Compound  Space group  System  Theory  Remark  Result
Ir(111), with a quarter layer of O in fcc hollows (2×2)  -  -  r²SCAN on r²SCAN+rVV10 geometries  -  E<sub>vac</sub> − E<sub>F</sub> 5.71 eV
GaMg  I4<sub>1</sub>/a  r²SCAN geometry  PBEsol + Boltzmann transport with a constant relaxation time  the same calculation in r2SCAN missed its lab check on Hall coefficients for a constant mean free path  low-field ordinary Hall constant at 295 K for a field applied along the a direction (positive if hole-like) -0.399 ×10⁻¹⁰ m³/C; ordinary part of the weak-field Hall coefficient at 295 K for H//c (R<sub>H</sub> < 0 if electron-like) 1.53 ×10⁻¹⁰ m³/C; low-field ordinary Hall constant at 295 K, averaged over field directions (positive if hole-like) 0.244 ×10⁻¹⁰ m³/C
clean GaN(10-10)  -  reaction AlCl3(g) → AlCl2* + Cl* (dissociative adsorption; AlCl2 goes to the N atom and Cl to the Ga atom) at two top atoms that surface each other across a trough (bare Ga and bare N), 1.32 nm² cell  r²SCAN+rVV10  -  ZPE correction to the activation barrier, relative to the adsorbed state -0.01 eV; zero-point vibrational contribution to the energy of the activated complex, relative to the separated reactants 0.03 eV; ZPE contribution to the adsorption energy of the precursor state before reaction 0.04 eV; change in zero-point energy from the separated reactants to the product 0.02 eV
gaseous Ru(chd)(CO)3  -  name: tricarbonyl(1,3-cyclohexadiene)ruthenium  binary-encounter-Bethe (BEB) theory on Hartree-Fock orbitals with an ωB97M-V threshold  not checked against measurements; Hartree-Fock's electronic state may differ from DFT's  σ<sub>ion</sub> (total, electron impact, 70 eV) 25.4 Å²; σ<sub>ion</sub> (total, electron impact, 100 eV) 25.4 Å²; σ<sub>ion</sub> (total, electron impact, 200 eV) 21.0 Å²; σ<sub>ion</sub> (total, electron impact, 500 eV) 12.7 Å²; σ<sub>ion</sub> (total, electron impact, 1000 eV) 7.83 Å²
the gas-phase oxidative addition MoCp2 + CH3OH → MoH(CH3O)Cp2  -  -  PW6B95-D3(BJ)//ωB97X-D3(BJ)  the same calculation in ωB97M-V missed its lab check on activation energies  enthalpic barrier at 298 K from infinitely separated reactants along the triplet reaction path 123.2 kJ mol⁻¹
a-In–Ga–Zn–O with cation ratio In:Ga:Zn = 1:3:6  -  O atom (bonded to 1 In, 1 Ga and 1 Zn; 2.92 Å from the defect) at an O vacancy (charge 0; the missing O was bonded to 2 Ga and 2 Zn; nearest metals Ga at 1.4 Å, Ga at 1.6 Å, Zn at 2.1 Å, Zn at 2.5 Å and Zn at 3.3 Å)  r²SCAN  not checked against measurements; a learned potential made the glass; with the core hole its sign may differ  initial-state ΔBE(O 1s) vs. the O mean in the defect-free film -0.40 eV; initial-state O 1s core-level binding energy shift relative to the same atom in the defect-free structure -0.18 eV
gaseous PO2Br⁻  -  doublet, anion of: bromodioxophosphorus  ωB97X-D3(BJ)  -  center–ligand internuclear distance R(P–O) 1.487 Å; distance between P and Br 2.408 Å; bond angle ∠(Br–P–O) 107 °; θ_O-P-O 125 °
Zn<sub>13</sub>Rh  C2/m  r2SCAN-relaxed structure, c < b < a  PBEsol  -  resistivity × mean free path (constant MFP, based on direction-averaged conductivity) 15.1 ×10⁻¹⁶ Ω m²
H-transfer step from adsorbed C<sub>2</sub>H<sub>6</sub> to the Rh(111) surface, C<sub>2</sub>H<sub>6</sub>* → C<sub>2</sub>H<sub>5</sub>* + H*  -  -  optB88-vdW//rev-vdW-DF2  the same calculation in rev-vdW-DF2 missed its lab check  forward barrier E<sub>a</sub>,fwd, referenced to the adsorbed reactant 0.68 eV; transition-state energy relative to the gas-phase reactant 0.33 eV
baddeleyite (zirconium dioxide)  -  point defect Li<sub>Zr</sub>  DD-RSH-CAM  -  shortest Li–O separation, defect charge +1 1.91 Å; magnitude of the Li displacement from its lattice site for defect charge +1 0.77 Å; shortest Li–O separation, defect charge 0 1.91 Å; magnitude of the Li displacement from its lattice site for defect charge 0 0.60 Å; shortest Li–O separation, defect charge -3 1.95 Å; magnitude of the Li displacement from its lattice site for defect charge -3 0.26 Å
SnZnBa  P6<sub>3</sub>/mmc  r²SCAN geometry  r²SCAN + Boltzmann transport with a constant mean free path  not checked against measurements  Δρ<sub>⊥</sub>/ρ<sub>0</sub> (orbital, averaged over three axes, Bλ = 100 T·nm) 1.6 %; Δρ<sub>⊥</sub>/ρ<sub>0</sub> (orbital, averaged over three axes, Bλ = 1000 T·nm) 91 %; longitudinal orbital magnetoresistance Δρ/ρ at Bℓ = 100 T nm, averaged over three axes 0.098 %; longitudinal orbital magnetoresistance Δρ/ρ at Bℓ = 1000 T nm, averaged over three axes 2.7 %
IGZO  P2/m  Zn<sub>Ga</sub>–H<sub>i</sub>, Ga and Zn ordered in rows, charge +1, spin 1/2, about C1 symmetry, nucleus: Ga with 5 O at 1.85 to 2.14 Å, 1.94 Å from the atom with the most spin  HSE06  the isotropic part lacks core polarization  isotropic hf interaction constant a of ⁶⁹Ga -67.7 MHz; dipolar hyperfine coupling T(⁶⁹Ga) (A∥ = A<sub>iso</sub> + 2T) 0.99 MHz
perovskite-type SrTiO<sub>3</sub> in which barium replaces 3 of the strontium atoms in 4 formula units  -  lowest-energy config. found, stress σ = 0  PBEsol  not checked against measurements; a lower form of the perovskite cell exists  formation energy relative to 0.25 perovskite SrTiO<sub>3</sub> + 0.75 perovskite BaTiO<sub>3</sub> 17.5 meV per formula unit
sphalerite-type Al<sub>0.67</sub>Sc<sub>0.33</sub>N with 4.17% Be occupancy of the cation sites and 4.17% O occupancy of the anion sites  -  fully relaxed, single Al<sub>30</sub>Sc<sub>16</sub>Be<sub>2</sub>N<sub>46</sub>O<sub>2</sub> SQS  HSE06 on r²SCAN+rVV10 geometries  not checked against measurements  energy referenced to the wurtzite polymorph 110.6 meV per formula unit
CCHCHCHC* dissociation into CHCHCHC* and C* on the Al/Sc-terminated Al<sub>3</sub>Sc(111) surface  -  -  rev-vdW-DF2  -  length of the breaking C-C bond at the TS 2.06 Å; magnitude of the imaginary frequency at the transition state in the rigid-slab approximation 311 cm⁻¹; q<sub>ads</sub>(TS), net Bader charge -4.57 e; ZPE correction to the forward barrier -0.08 eV
wz-GaN with a cation-site Gd concentration of 8.33%  -  (0001) film, ε<sub>xx</sub> = ε<sub>yy</sub> = +1%, single SQS cell (Ga<sub>44</sub>Gd<sub>4</sub>N<sub>48</sub>)  r²SCAN+rVV10  -  mass density 6.305 g/cm^3; effective frequency of polar phonons polarised perpendicular to c 519 cm⁻¹; effective polar phonon frequency parallel to c 484 cm⁻¹